DFT (LDA) predicts that Ga5Al3Se7S (space group P3m1) (at 1 GPa) has a hole eff. mass (directional harmonic avg.) of 0.356 m₀. hybrid DFT (HSE06) gives MgCuGaTe3 (space group Cm) (lattice fixed to that of MgCuInTe3) a Debye temperature Θ_D from the average sound velocity of 211.8 K. DFT (r2SCAN) gives Hf2ZrGeSe8 (space group Cmmm) a calculated band-gap energy of 0.00 eV. PBEsol+DMFT gives Pt3Ni5 (space group I-4m2) (lattice fixed to that of Pt3Pd5) a maximum long-time d-shell magnetic moment in the paramagnetic phase of 0.623 μB, a largest instantaneous d-shell magnetic moment of 1.081 μB and a QP mass enhancement of 2.672. r2SCAN+rVV10 predicts that TaWMo2Se8 (space group P-6m2) (-3% equibiaxial strain in (0001)) has an out-of-plane strain normal to (0001) of 1.285 %. r2SCAN+rVV10 gives Fe6ZnGe (space group P4/mmm) a N(E) within ~0.2 eV of E_F of 0.411 states/eV per atom, a spin polarization near E_F of -40.97 % and a max. atomic spin moment m_s of 2.691 μB. DFT (LDA) predicts that Ta (space group Pm-3n) has a N(E) within ~0.2 eV of E_F of 1.059 states/eV per atom. DFT (LDA) predicts that B8 baria (under biaxial strain of -3% in the (10-10) plane, other dimensions fixed) has a strain energy of 23.64 meV/atom and an average in-plane normal stress (+ tensile, − compressive) of -6.933 GPa.